First-principles data

## orthorhombic Ba$_2$SrTi$_2$O$_7$ (space group Cmmm, orthorhombic)
HSE06 hybrid DFT results
calculated band gap: 3.40 eV

## trigonal Ru$_7$Rh$_5$ (space group P3m1, trigonal)
r2SCAN meta-GGA results
lattice constant a: 2.707 Å
lattice constant c: 25.69 Å

## monoclinic WGaSe$_4$ (space group C2/m, monoclinic)
PET-OMat-S+D3(BJ) (machine-learned potential) results
formation energy: -0.31 eV/atom

## trigonal Cu$_2$Al$_3$ (space group P$\bar{3}$m1, trigonal), Co at the Cu position, sublattice concentration 1/12
r2SCAN meta-GGA results
remark: doubtful
substitution energy: -1.41 eV

## hexagonal Ba$_5$Ga$_5$Si (space group P$\bar{6}$m2, hexagonal), neutral Si-on-Ga antisite defect (4-fold site), 33-atom supercell, elemental reference states
r²SCAN+SOC results
remark: doubtful: it includes the strain energy of another functional's geometry
formation energy: 0.25 eV

## monoclinic Al$_2$In$_2$AsSb$_3$ (space group C2, monoclinic)
HSE12 results
calculated band gap: 1.32 eV

## ZnAlPS, slab cut parallel to the (11$\bar{2}$0) plane, thickness ≈ 13 Å, indices referred to the ordered cell, N substituted for the outermost P
sX-LDA results
electron affinity: 3.60 eV

## monoclinic Sc$_3$Ni$_7$P$_4$ (space group C2/m, monoclinic), Pt at the Ni position (site 2 of 4), sublattice concentration 1/14
r²SCAN+rVV10 results
remark: doubtful: it includes the strain energy of another functional's geometry
substitution energy: 0.13 eV

## tetragonal La$_2$Cu$_3$Ga$_4$Ge (space group P$\bar{4}$m2, tetragonal), neutral Ge-on-Cu antisite defect (4-fold site), periodic cell with 40 atoms
DFT (PBEsol) results
density of states within about 0.4 eV of the Fermi level: 0.375 states/eV per atom

## tetragonal NiZnAs (space group P4/nmm, tetragonal)
r²SCAN+rVV10 results
density of states within about 0.4 eV of the Fermi level: 0.425 states/eV per atom

## rhombohedral PdZnF$_6$ (space group R$\bar{3}$, rhombohedral), Cd at the Zn position, sublattice concentration 1/4
vdW-DF2 results
substitution energy: 0.60 eV

## Ge2SeTe (space group Pmc21)
mBEEF results
remark: doubtful: it includes the strain energy of another functional's geometry
formation energy: -0.02 eV/atom